{"compound": "[Co(H2P2O7)(H2O)4] in water", "system": "octahedral, quartet, ligand bound by 2 phosphoryl O, protonated at phosphoryl O ×2; ligand, in any protonation state: pyrophosphate", "method": "ωB97M-V/SMD//B3LYP-D4 with no outer waters", "Wiberg bond order from Co to the ligand's phosphoryl O": 0.18, "smallest Co–O(water) Wiberg bond index (WBI)": 0.15, "largest Co–water Wiberg bond order": 0.16}